According to optB88-vdW//rev-vdW-DF2, CH2OH* → CHOH* + H* on Ru(10-15) (remark: not checked against measurements) has a reaction energy with each species adsorbed separately of -0.10 eV.
According to rev-vdW-DF2, SiCl2 on unpassivated, bare Rh(111) (molecularly adsorbed at 1.01 per nm²) (remark: at best metastable, as a reacted form is lower in r2SCAN+rVV10) has a shortest Si_ads–Rh_surf bond distance of 2.28 Å.
At the ωB97X-D3(BJ) level, gaseous WF6⁻ (doublet, anion of: tungsten hexafluoride) shows a ZPE of 0.302 eV, a min. harmonic vib. freq. of 22 cm⁻¹ and a maximum harmonic wavenumber ν̃_max of 692 cm⁻¹.
According to harmonic transition-state theory on RPBE//rev-vdW-DF2, the elementary step Al(CH3CH(CH2)CH3)I* → CH3CH(CH2)CH3* + AlI* over Al3Sc(111) (Al/Sc-terminated) has a log10 of the forward rate constant in s⁻¹ at 200 °C of -0.3, a log10 of the forward rate constant in s⁻¹ at 300 °C of 2.0, a log10 of the forward rate constant in s⁻¹ at 400 °C of 3.6 and a common logarithm of the rate constant of the back reaction in s⁻¹ per site, at 300 °C and unit coverages of 5.7.
At the HSE06 on r²SCAN+rVV10 geometries level, monoclinic P21/c Hf0.5Zr0.5O2 with 6.25% cation-site Be doping and 3.12% of O sites vacant for charge compensation (fully relaxed, single Hf15Zr15Be2O62 SQS) (remark: not checked against measurements) shows an E_HOMO − E_HOMO(polar Pca2_1 phase), anion-aligned of 0.01 eV and a ΔEC relative to the polar Pca21 phase (aligned at the anions) of -0.22 eV.
According to CCSD(T)//ωB97X-D3(BJ), the gas-phase dissociation AlMeEt → AlEt + CH3 (remark: not checked against measurements) has a BDE at 0 K of 1.86 eV.
At the r²SCAN-D4//ωB97X-D3(BJ) level, the electron-induced heterolytic dissociation YCl3(NH3) → YCl3⁻ + NH3⁺ in the gas phase (remark: not checked against measurements) shows a thermochemical threshold at 0 K of 9.80 eV.
At the RPBE on r²SCAN geometries level, Cu on Ti's site in TiN in Fm-3m (remark: not checked against measurements) shows an E_sol(Cu), μ_Cu = E_bulk(Cu), μ_Ti = E_bulk(Ti) of 4.42 eV.
At the DFT-HSE06 level, Mg on Ga's site next to interstitial H in zinc-blende GaP in F-43m (in its lowest form at each charge) (remark: the pair may not be bound; not checked against measurements) shows a Fermi level above EV at which the stable charge state changes between 0 and -2, for a hydrostatic volume change of -1.5% of 1.778 eV, a Fermi level above EV at which the stable charge state changes between 0 and -2, for a hydrostatic volume change of +1.5% of 1.824 eV and a Fermi level above EV at which the stable charge state changes between 0 and -2, for the lowest-energy defect orientation at +1% strain under uniaxial stress along [110] of 1.770 eV.
According to harmonic transition-state theory on rev-vdW-DF2, *MoOCl4 → *MoCl4 + *O on C2H5*-precovered Mo(110), 3.6 C2H5* nm⁻² (lateral cell area: 1.12 nm²) (remark: this method missed its lab check on clean surfaces' barriers; the layer rearranges into a higher form than its reference, and a lower one may exist; an adsorbed state may be short-lived; it may split as it lands; the barrier may be too high, as the path starts above the reactants' lowest state; may be too fast, as any rise to the separated fragments isn't counted) has a log10 of the forward rate constant in s⁻¹ at 200 °C of 6.9, a log10 of the forward rate constant in s⁻¹ at 300 °C of 7.9 and a log10 of the forward rate constant in s⁻¹ at 400 °C of 8.6.
According to r²SCAN+rVV10, wurtzite AlN with Ca on 8.33% of the cation sites and Hf on 8.33% of the cation sites ((0001) film at -2% biaxial strain, one quasi-random Al40Ca4Hf4N48 cell) (remark: the same calculation in HSE06 missed its lab check) has a computed Eg (counting any defect levels) of 2.8 eV.
According to r²SCAN on r²SCAN+rVV10 geometries, intact adsorbed trisilylamine on pristine (001) facet of C54-type TiSi2 (0.64 nm⁻² coverage) (remark: the thin slab distorts; the surface is metastable, as it has a lower form; at best metastable, as a reacted form is lower; a bond of the surface opens) has a work function Φ of the adsorbate/substrate system of 3.87 eV.